amorphous In-Zn-O with In:Zn = 1:2, In atom (with a share of the trapped electrons; neighbours O at 2.05, 2.13 and 2.23 Å; nearest metal Zn at 2.63 Å; 3.57 Å from the defect) at interstitial H (charge -1; as a hydroxyl; nearest metals Zn at 2.5 Å, In at 2.8 Å, Zn at 2.9 Å, Zn at 3.1 Å and In at 3.1 Å); r2SCAN (remark: a learned potential made the glass; it may ionize in a larger cell; metals trap two of the electrons, and in HSE06 such forms are almost never as stable as charge +1); ns(defect) − ns(no defect) within the same atom's sphere 0.21